DFT results

| formula | space group | method | remark | result |
|---|---|---|---|---|
| InB3N4 | P-43m | GFN1-xTB (tight binding) | - | reciprocal of the direction-averaged inverse hole effective mass 1.077 m₀; Voigt–Reuss–Hill shear modulus 123.6 GPa; modulus of elasticity (Hill average) 318.3 GPa; elastic stiffness coefficient c11 382.3 GPa; elastic stiffness coefficient c12 182.7 GPa |
| orthorhombic LaLuS₃ | Cmcm | r2SCAN meta-GGA | - | reciprocal of the direction-averaged inverse hole effective mass 0.569 m₀ |
| rhombohedral Hg₃Mg₃ZnSe₇ | R3 | r2SCAN meta-GGA | - | reciprocal of the direction-averaged inverse hole effective mass 0.322 m₀; maximum zone-centre vibrational frequency of the computational cell 285.2 cm^-1; energy of mixing ΔE_mix (reference states: Hg₃Zn₄Se₇ and Hg₃Mg₄Se₇, both in space group R3) 1.893 meV/atom |
| RbKH2Cl4 | I422 | r2SCAN meta-GGA | doubtful | reciprocal of the direction-averaged inverse hole effective mass 1.507 m₀ |
| trigonal Na₃F₂Cl | P3̄m1 | WC | doubtful | reciprocal of the direction-averaged inverse hole effective mass 1.159 m₀ |
| triclinic Ca₃SnGe₂Te₆ | P1 | DFT (PBEsol) | - | reciprocal of the direction-averaged inverse hole effective mass 0.152 m₀; Voigt–Reuss–Hill shear modulus 19.93 GPa; modulus of elasticity (Hill average) 50.46 GPa; maximum zone-centre vibrational frequency of the computational cell 186.1 cm^-1; energy of mixing ΔE_mix (reference states: CaGeTe₂ and CaSnTe₂, both in space group Pm) 0.806 meV/atom; ν_H 0.266 |
| orthorhombic MgZn₃STe₃ | Pmm2 | DFT (PBEsol) | doubtful | reciprocal of the direction-averaged inverse hole effective mass 0.389 m₀ |
| monoclinic CdZn₃S₂Se₂ | Pm | DFT (PBEsol) | - | reciprocal of the direction-averaged inverse hole effective mass 0.310 m₀; Voigt–Reuss–Hill shear modulus 25.79 GPa; modulus of elasticity (Hill average) 68.53 GPa; ν_H 0.329; longitudinal sound velocity v_l (polycrystalline) 4.500 km/s |
| rhombohedral NaScIn₂Cl₆ | R3 | optB88-vdW | doubtful | reciprocal of the direction-averaged inverse hole effective mass 1.032 m₀ |
| monoclinic Be₂Si₂PSb₃ | C2 | r²SCAN+D4 | - | reciprocal of the direction-averaged inverse hole effective mass 0.218 m₀ |
| Mg5Se2Te3 | I-4m2 | rMS-RPBEl | doubtful | reciprocal of the direction-averaged inverse hole effective mass 0.601 m₀ |
| rhombohedral TiV₂MoO₆ | R3 | LDA+U | doubtful | reciprocal of the direction-averaged inverse hole effective mass 2.051 m₀; largest local magnetic moment (spin contribution) 2.164 μ_B |
| trigonal CsAlBiH | P3m1 | r²SCAN+D3(BJ)-ATM | doubtful | reciprocal of the direction-averaged inverse hole effective mass 0.142 m₀ |
| YCuS2 | P3m1 | DFT (PBEsol) | - | reciprocal of the direction-averaged inverse hole effective mass 0.409 m₀; Voigt–Reuss–Hill shear modulus 37.45 GPa; modulus of elasticity (Hill average) 97.85 GPa; elastic stiffness coefficient c11 149.1 GPa; elastic stiffness coefficient c12 50.16 GPa |
| rhombohedral MgLu₂HfO₆ | R3̄ | r²SCAN-L | doubtful | reciprocal of the direction-averaged inverse hole effective mass 3.255 m₀ |
| triclinic K₄H₄Te₃S | P1 | DFT (PBEsol) | - | reciprocal of the direction-averaged inverse hole effective mass 1.238 m₀; Voigt–Reuss–Hill shear modulus 5.86 GPa; modulus of elasticity (Hill average) 15.55 GPa; maximum zone-centre vibrational frequency of the computational cell 3983 cm^-1; energy of mixing ΔE_mix (reference states: KHTe and KHS, both in space group P1) 10.79 meV/atom; ν_H 0.327 |
| rhombohedral CaTlSCl | R3m | r²SCAN+rVV10+SOC | - | reciprocal of the direction-averaged inverse hole effective mass 0.707 m₀ |
| trigonal Ba₂SrHf₃O₉ | P3̄m1 | r2SCAN meta-GGA | - | reciprocal of the direction-averaged inverse hole effective mass 1.229 m₀ |
| rhombohedral CaYPS | R3m | LMBJ | - | reciprocal of the direction-averaged inverse hole effective mass 0.559 m₀ |
| monoclinic LuGaSe₂ | Pm | r2SCAN meta-GGA | - | reciprocal of the direction-averaged inverse hole effective mass 0.128 m₀ |
| Sr2HfPtO6 | C2/m | r²SCAN+D3(BJ)-ATM | doubtful | reciprocal of the direction-averaged inverse hole effective mass 2.996 m₀ |
| rhombohedral Y₂Ga₂AlSb₅ | R3m | r²SCAN+D3(BJ) | - | reciprocal of the direction-averaged inverse hole effective mass 0.243 m₀ |
| rhombohedral KLaO₂ | R3m | DFT (PBEsol) | doubtful | reciprocal of the direction-averaged inverse hole effective mass 2.705 m₀ |
| monoclinic Cd₄MgBeSe₅Te | Cm | r²SCAN+D3(BJ) | - | reciprocal of the direction-averaged inverse hole effective mass 0.397 m₀ |